Computed values

compound & space group & system & theory & remark & substitutional energy [eV] \\
\hline
Ba₂BrF₂I & P4mm, #99 & Te-for-Br substitution, 1 in 4 & PBEsol+D3(BJ) & doubtful: it includes the strain energy of another functional's geometry & 3.99 \\
Zr-Ag compound Zr₃Ag & Pm-3n, #223 & Cu-for-Ag substitution, 1 in 8 & DFT-r2SCAN & - & 0.15 \\
palmierite-type Ba₃Nb₂O₈ & - & Ca-for-Ba substitution (6-fold site), 1 in 12 & r²SCAN+D3(BJ) & - & 0.53 \\
Pt2Al3 & P-3m1 & Ti substituting for Pt, 1 in 18 & PET-OMAD-S (machine-learned potential) & - & 3.65 \\
Y2ZnMnO6 & C2/m & Sb substituting for Mn, 1 in 4 & DFT-HSE06 & doubtful: two programs disagree under PBEsol & 1.28 \\
nickel zinc nitride (Ni₆Zn₂N) & P4/mmm, #123 & Hg-for-Zn substitution, 1 in 8 & DFT-HSE06 & - & 1.14 \\
AlBP₂ & Pmn2₁, #31 & Zn-for-Al substitution, 1 in 8 & DFT-HSE06 & doubtful: it includes the strain energy of another functional's geometry & 1.12 \\
YRe4Si2 & P42/mnm & Ga substituting for Si, 1 in 8 & DFT-PBEsol & - & 1.27 \\
Sc-In compound ScIn & P4/mmm, #123 & Hf-for-Sc substitution, 1 in 16 & DFT-HSE06 & - & 0.73 \\
AlAsCa₂Ge & P-1, #2 & Si-for-As substitution, 1 in 6 & DFT-HSE06 & - & 2.74 \\
Zr3NiCu2Al3 & P31m & Ag substituting for Cu, 1 in 6 & MACE-MPA-0 (machine-learned potential) & - & 0.70 \\
As₃H₄MnNS₆ & R3, #146 & P-for-N substitution, 1 in 4 & optPBE-vdW & doubtful: it includes the strain energy of another functional's geometry & 2.25 \\
Zr-Ru-In compound Zr₂Ru₃In & P4/mmm, #123 & Au-for-Ru substitution (next to 6 Ru and 8 Zr), 1 in 12 & DFT-r2SCAN & doubtful & 0.31 \\
zirconium palladium germanide (ZrPd₃Ge₂) & Pmc2₁, #26 & Hf-for-Zr substitution, 1 in 4 & DFT-r2SCAN & - & 0.25 \\
Au-Ag compound Au₅Ag & P4/mmm, #123 & Cu-for-Ag substitution, 1 in 4 & MACE-MPA-0 (machine-learned potential) & - & 0.22 \\
ordered In₀.₇₅Al₀.₂₅Sb & R3m, #160 & Te-for-Sb substitution (site 4 of 4), 1 in 16 & r²SCAN+D4 & doubtful & 0.20 \\
ordered In₀.₇₅Ga₀.₂₅Se₀.₅S₀.₅ & Pm, #6 & As-for-S substitution (site 1 of 4), 1 in 8 & optPBE-vdW & doubtful: it includes the strain energy of another functional's geometry & 1.67 \\
rubidium hafnium telluride (Rb₄HfTe₄) & I-42m, #121 & P-for-Te substitution, 1 in 16 & DFT-HSE06 & - & 2.38 \\
barium lanthanum zinc oxide (BaLa₂ZnO₅) & I4/mcm, #140 & Au-for-Zn substitution, 1 in 4 & DFT-PBEsol & - & 4.10 \\
Ba₃O₅Si & I4/mcm, #140 & Mo-for-Si substitution, 1 in 4 & DFT-PBEsol & - & 5.57 \\
ZrSnS4 & P1 & Ga substituting for Sn (site 1 of 2), 1 in 4 & PET-MAD-S 1.6+D3(BJ) (machine-learned potential) & - & 0.86 \\
Sb₂SiV₄ & C2/c, #15 & Ge-for-Si substitution, 1 in 4 & DFT-HSE06 & - & 1.15 \\
ordered YSc₂.₅Al₀.₅N₄ & C2/m, #12 & P-for-N substitution (next to 4 Sc and 2 Y), 1 in 16 & DFT-HSE06 & doubtful: it includes the strain energy of another functional's geometry & 3.32 \\
Cu₂HgSeSiTe₃ & Cm, #8 & Zn-for-Hg substitution, 1 in 4 & r²SCAN+D4 & - & -0.65 \\